Computed values

Calculations on orthorhombic GeSi2O6 [C222] (biaxially strained by -1.6% in the (001) plane) with r2SCAN (remark: doubtful) yield a hole mass (harmonic mean over directions) of 2.495 m_e.
Calculations on tetragonal Ni3CoGe2 [P4mm] with WC yield a density of states within about 0.2 eV of the Fermi level of 0.667 states/eV per atom.